Simulation summary

* gamma-Ge3N4 (Fd-3m): PBEsol+D3 m_e* 0.39 m0
* PtSe2 (platinum diselenide), nanosheet: PBEsol m_e* 0.27 m0
* ordered Ga0.5Al0.5Sb (Cm), +1.6% uniaxial strain along [001], other dimensions held: PBE m_e* 0.08 m0
* LiH2OCl (Cmcm): PBEsol+D3 m_e* 0.45 m0
* ordered GeS0.5Se1.5 (C2): PBEsol m_e* 0.54 m0
* GeSn3S5Se3 (Pm), +1.6% biaxial strain in the (001) plane, other dimensions held: PBE+D3(BJ) m_e* 0.21 m0
* cubic indium germanate, +3.6% biaxial strain in the (001) plane, other dimensions held: PBEsol m_e* 0.14 m0
* alpha-silicon nitride, +1% biaxial strain in the (0001) plane, other dimensions held: GFN1-xTB (tight binding) m_e* 0.87 m0; vs measured: Si3N4 (amorphous): electron mass = 0.5 m_e (film, approximate value)
* LiOH (lithium hydroxide) (P4/nmm): r2SCAN m_e* 0.66 m0
* MgCd2Zn3Se6 (P31m), +1.2% uniaxial strain along [1-100]: PBE+U m_e* 0.13 m0
* Y2ScInN4 (R-3m): PBE m_e* 0.41 m0
* ordered Ge0.3Si0.7 (R3m): LDA m_e* 0.29 m0